First-principles data

Within HSE06+D3(BJ), C16H16N2O4 (space group P-1, triclinic) (remark: doubtful) is found to have a mean electron mass of 3.74 m_e.
In5P3As2 (space group C2, monoclinic) was studied in PBEsol+D3(BJ) (remark: doubtful: it includes the strain energy of another functional's geometry), where its energy of formation equals -0.13 eV/atom.
Within MS0, Mg5SnS4Te2 (space group P3m1) (on the lattice of Mg5ZnS4Te2) is found to have a computed band gap of 1.38 eV.
Within revPBE0, BiGa2AlN4 (space group Aem2, orthorhombic) (remark: doubtful: it includes the strain energy of another functional's geometry) is found to have an energy relative to the I-4 order of 2.168 meV/atom.
Fe7Co5PtNi (space group P4mm, tetragonal) (at 20 GPa) was studied in r2SCAN, where its net moment equals 2.17 μB/atom.
Fe5Co6In (space group Immm) (+1.6% biaxial strain in the (001) plane) was studied in PBEsol+DMFT, where its largest lasting moment of a d shell in the paramagnet equals 2.475 μB and its largest instantaneous moment of a d shell equals 2.713 μB.
Within WC, WNi3 (space group P4/mmm, tetragonal) (remark: doubtful: it includes the strain energy of another functional's geometry) is found to have an energy of formation of 0.03 eV/atom.
Within PBEsol, ScSbGa2O6 (space group R3, rhombohedral) (on the lattice of ScSbIn2O6) is found to have a computed band gap of 1.88 eV.
C2N2S2Se (space group Pnma, orthorhombic) was studied in HSE06+D3(BJ), where its computed smallest direct gap equals 3.596 eV and its hole mass (harmonic mean over directions) equals 2.114 m_e.
Ti7GaN2 (space group Fm-3m, cubic) was studied in HSE06, where its volume equals 13.9 Å³/atom.
Within PET-OMAD-S (machine-learned potential), ScAgZn4 (space group P6_3mc, hexagonal) is found to have a bulk modulus of 93 GPa.
CaPt2ZnSi (space group P4/nmm, tetragonal) was studied in r2SCAN+D3(BJ), where its volume equals 17.5 Å³/atom.